{"formula": "CF3⁻ + (CF3)2CFCO fragmentation channel in DEA to gaseous C5F10O", "case": "parent molecule: perfluoro(3-methyl-2-butanone)", "xc": "PBE0-D3(BJ)//ωB97X-D3(BJ)", "remark": "not checked against measurements", "thermodynamic threshold energy at 0 K [eV]": 1.77}
{"formula": "dissociative electron attachment to gas-phase ZnFCl yielding ZnF⁻ + Cl", "xc": "CCSD(T)//ωB97X-D3(BJ)", "remark": "not checked against measurements", "thermodynamic threshold energy at 0 K [eV]": 2.50}
{"formula": "gas-phase dissociative ionization e⁻ + ZnMe(SiCl3) → ZnMe + SiCl3⁺ + 2 e⁻", "xc": "ωB97M-V//ωB97X-D3(BJ)", "remark": "not checked against measurements", "thermodynamic threshold energy at 0 K [eV]": 10.91}
{"formula": "reaction Mo(C2H4)(CO)(g) + e⁻ → Mo(C2H4)⁻(g) + CO(g)", "xc": "ωB97M-V//ωB97X-D3(BJ)", "remark": "not checked against measurements; a ground state's spin is unsure; spin-contaminated", "thermodynamic threshold energy at 0 K [eV]": 0.53}
{"formula": "ionizing collision of an electron with a free InOBr molecule producing InO + Br⁺ + 2e", "xc": "CCSD(T)//ωB97X-D3(BJ)", "remark": "not checked against measurements", "thermodynamic threshold energy at 0 K [eV]": 14.49}
{"formula": "ionizing collision of an electron with a free Si(O)H molecule producing SiO + H⁺ + 2e", "xc": "CCSD(T)//ωB97X-D3(BJ)", "remark": "not checked against measurements", "thermodynamic threshold energy at 0 K [eV]": 14.49}
{"formula": "electron-impact fragmentation of SiCl3(SH) gas into the cation SiCl2(SH)⁺ and the atomic anion Cl⁻", "xc": "PBE0-D3(BJ)//ωB97X-D3(BJ)", "remark": "not checked against measurements", "thermodynamic threshold energy at 0 K [eV]": 8.46}
{"formula": "dissociative electron attachment to gas-phase AsO2 yielding AsO⁻ + O", "xc": "r²SCAN-D4//ωB97X-D3(BJ)", "remark": "not checked against measurements", "thermodynamic threshold energy at 0 K [eV]": 2.45}
{"formula": "the gas-phase dissociative ionization e⁻ + PH2(OiPr) → PH2 + OiPr⁺ (rearranged) + 2 e⁻", "xc": "ωB97M-V//ωB97X-D3(BJ)", "remark": "not checked against measurements", "thermodynamic threshold energy at 0 K [eV]": 8.99}
{"formula": "gas-phase ion-pair formation e⁻ + WPhF5 → WF5⁻ + Ph⁺ + e⁻", "xc": "PBE0-D3(BJ)//ωB97X-D3(BJ)", "remark": "not checked against measurements", "thermodynamic threshold energy at 0 K [eV]": 8.47}
{"formula": "gas-phase dissociative ionization e⁻ + InHEt2 → InHEt⁺ + C2H5 + 2 e⁻", "xc": "ωB97M-V//ωB97X-D3(BJ)", "remark": "not checked against measurements", "thermodynamic threshold energy at 0 K [eV]": 8.60}
{"formula": "gas-phase dissociative ionization e⁻ + Ge(NMe2) → Ge⁺ + NMe2 + 2 e⁻", "xc": "r²SCAN-D4//ωB97X-D3(BJ)", "remark": "not checked against measurements", "thermodynamic threshold energy at 0 K [eV]": 11.08}
{"formula": "dissociative ionization of gaseous C2H5Br to CH2Br⁺ + CH3 + 2e⁻ by electron impact", "case": "parent molecule: bromoethane", "xc": "r²SCAN-D4//ωB97X-D3(BJ)", "thermodynamic threshold energy at 0 K [eV]": 12.25}
{"formula": "reaction AlBr3(py)(g) + e⁻ → AlBr3⁻(g) + C5H5N(g)", "case": "py: pyridine", "xc": "PBE0-D3(BJ)//ωB97X-D3(BJ)", "remark": "not checked against measurements", "thermodynamic threshold energy at 0 K [eV]": 0.10}
{"formula": "gas-phase ion-pair formation e⁻ + Si(iPr)F2 → SiF2⁻ + iPr⁺ + e⁻", "xc": "B2GP-PLYP-D3(BJ)//ωB97X-D3(BJ)", "remark": "not checked against measurements", "thermodynamic threshold energy at 0 K [eV]": 8.56}
{"formula": "the gas-phase dissociative ionization e⁻ + MoO2Br → MoOBr⁺ + O + 2 e⁻", "xc": "PBE0-D3(BJ)//ωB97X-D3(BJ)", "remark": "not checked against measurements", "thermodynamic threshold energy at 0 K [eV]": 14.23}
{"formula": "the gas-phase dissociative ionization e⁻ + Ge(iPr)Cl3 → GeCl3⁺ + iPr + 2 e⁻", "xc": "ωB97M-V//ωB97X-D3(BJ)", "remark": "not checked against measurements", "thermodynamic threshold energy at 0 K [eV]": 11.63}
{"formula": "gas-phase dissociative electron attachment e⁻ + SiH(NMe2) → SiH + NMe2⁻", "xc": "r²SCAN-D4//ωB97X-D3(BJ)", "remark": "not checked against measurements", "thermodynamic threshold energy at 0 K [eV]": 3.46}
{"formula": "gas-phase dissociative ionization e⁻ + Ta(OEt)4 → Ta(OEt)3 + OEt⁺ (rearranged) + 2 e⁻", "xc": "ωB97M-V//ωB97X-D3(BJ)", "remark": "not checked against measurements", "thermodynamic threshold energy at 0 K [eV]": 10.00}
{"formula": "gas-phase ion-pair formation e⁻ + ScCl3(SMe2) → ScCl3⁻ + Me2S⁺ + e⁻", "xc": "ωB97M-V//ωB97X-D3(BJ)", "remark": "not checked against measurements", "thermodynamic threshold energy at 0 K [eV]": 7.97}
{"formula": "ionizing collision of an electron with a free InH2Br molecule producing InH2 + Br⁺ + 2e", "xc": "PBE0-D3(BJ)//ωB97X-D3(BJ)", "remark": "not checked against measurements", "thermodynamic threshold energy at 0 K [eV]": 15.40}
{"formula": "the gas-phase dissociative ionization e⁻ + TaCl4(NEt2) → TaCl4⁺ + NEt2 + 2 e⁻", "xc": "PBE0-D3(BJ)//ωB97X-D3(BJ)", "remark": "not checked against measurements", "thermodynamic threshold energy at 0 K [eV]": 10.35}
{"formula": "the gas-phase dissociative electron attachment e⁻ + SiF4(py) → SiF3(py) + F⁻", "case": "py: pyridine", "xc": "r²SCAN-D4//ωB97X-D3(BJ)", "remark": "not checked against measurements", "thermodynamic threshold energy at 0 K [eV]": 2.30}
{"formula": "ionizing collision of an electron with a free MgCl(OH) molecule producing Mg(OH) + Cl⁺ + 2e", "xc": "CCSD(T)//ωB97X-D3(BJ)", "remark": "not checked against measurements", "thermodynamic threshold energy at 0 K [eV]": 17.70}
{"formula": "gas-phase dissociative electron attachment e⁻ + Si(NHSiMe3) → Si⁻ + NHSiMe3", "xc": "CCSD(T)//ωB97X-D3(BJ)", "remark": "not checked against measurements", "thermodynamic threshold energy at 0 K [eV]": 3.19}
{"formula": "gas-phase dissociative ionization e⁻ + W(NMe2) → W + NMe2⁺ + 2 e⁻", "xc": "PBE0-D3(BJ)//ωB97X-D3(BJ)", "remark": "not checked against measurements; includes a large, rough spin-orbit shift; a ground state's spin is unsure; the ion is taken intact, though it has a lower isomer", "thermodynamic threshold energy at 0 K [eV]": 11.82}
{"formula": "gas-phase dissociative ionization e⁻ + SnMe3(NHMe) → SnMe3 + NHMe⁺ (rearranged) + 2 e⁻", "xc": "ωB97M-V//ωB97X-D3(BJ)", "remark": "not checked against measurements", "thermodynamic threshold energy at 0 K [eV]": 8.91}
{"formula": "gas-phase dissociative ionization e⁻ + SiF2(SMe) → SiF2⁺ + SMe + 2 e⁻", "xc": "B2GP-PLYP-D3(BJ)//ωB97X-D3(BJ)", "remark": "not checked against measurements", "thermodynamic threshold energy at 0 K [eV]": 12.29}
{"formula": "dissociative electron attachment to gas-phase SiFCl2I yielding SiCl2I⁻ + F", "xc": "CCSD(T)//ωB97X-D3(BJ)", "remark": "not checked against measurements", "thermodynamic threshold energy at 0 K [eV]": 3.44}
{"formula": "GaH3⁻ + GaH3 product channel of electron attachment to [GaH3]2 in the gas phase", "xc": "ωB97M-V//ωB97X-D3(BJ)", "remark": "not checked against measurements", "thermodynamic threshold energy at 0 K [eV]": 0.72}
{"formula": "the gas-phase dissociative electron attachment e⁻ + IrCl2(OH) → IrCl(OH) + Cl⁻", "xc": "r²SCAN-D4//ωB97X-D3(BJ)", "remark": "not checked against measurements; a ground state's spin is unsure", "thermodynamic threshold energy at 0 K [eV]": -0.68}
{"formula": "electron-induced heterolysis In(SiH3)2 → In(SiH3)⁺ + SiH3⁻ in the gas phase", "xc": "B2GP-PLYP-D3(BJ)//ωB97X-D3(BJ)", "remark": "not checked against measurements", "thermodynamic threshold energy at 0 K [eV]": 7.07}